reaction Ir(cyclo[CH2CHCHCHCHCH])(MeCp)* → Ir(MeCp)* + cyclo[CH2CHCHCHCHCH]* on Ir(111) / rev-vdW-DF2 (remark: this method missed its lab check; the barrier may be far too high, as the path may not begin at the reactant's lowest pose) / ETS − EIS, with the adsorbed reactant as initial state 0.68 eV
CH₃CH* → CH₃C* + H* on C49 TiSi₂(021) (Si-terminated, a < c < b setting) / optB88-vdW//rev-vdW-DF2 (remark: the same calculation in rev-vdW-DF2 missed its lab check) / ETS − EIS, with the adsorbed reactant as initial state 0.73 eV
reaction Ru(cymene)* → Ru* + cymene* on Ru(0001), cymene: p-cymene / RPBE//rev-vdW-DF2 (remark: the saddle has no imaginary mode on a rigid slab) / ETS − EIS, with the adsorbed reactant as initial state 1.83 eV
the reaction SiH2Cl* → SiH2* + Cl* on Si-terminated Mo5Si3(110) / rev-vdW-DF2 (remark: this method missed its lab check) / ETS − EIS, with the adsorbed reactant as initial state 0.91 eV
splitting off of C from adsorbed CNH, leaving adsorbed NH, on Si-terminated tetragonal MoSi₂(112) / r2SCAN+rVV10//rev-vdW-DF2 (remark: the same calculation in rev-vdW-DF2 missed its lab check; the barrier may be too low, as DFT didn't follow the whole path) / ETS − EIS, with the adsorbed reactant as initial state 1.02 eV
reaction cyclo[CH(SiH₂)CHCHCHCH]* → cyclo[CH(SiH)CHCHCHCH]* + H* on Si-terminated NiSi₂(111) / r2SCAN+rVV10//rev-vdW-DF2 (remark: the same calculation in rev-vdW-DF2 missed its lab check; the saddle has no imaginary mode on a rigid slab; the barrier may be too low, as DFT didn't follow the whole path) / ETS − EIS, with the adsorbed reactant as initial state 0.95 eV
decomposition of surface-bound CH₂CH₂OH to surface-bound CHCH₂OH and hydrogen adatom on Co(0001) / optB88-vdW//rev-vdW-DF2 (remark: the same calculation in rev-vdW-DF2 missed its lab check) / ETS − EIS, with the adsorbed reactant as initial state 0.49 eV
the reaction chain-C6* → 2 CCC* on Rh(211), chain-C6: a chain of bare carbon atoms / optB88-vdW//rev-vdW-DF2 (remark: the same calculation in rev-vdW-DF2 missed its lab check) / ETS − EIS, with the adsorbed reactant as initial state 1.37 eV